compound	space group	case	theory	bulk elastic modulus [GPa]
NbTa3Li4O12	Im-3m	-	SevenNet-0 (machine-learned potential)	195
TiMnSb2	P-3m1	at the lattice parameters of MnHfSb2	DFT-r2SCAN	52
CuTiSi	P63/mmc	-	HSE12s	158
Al2Se3S2	Cm	-	DFT-HSE06	17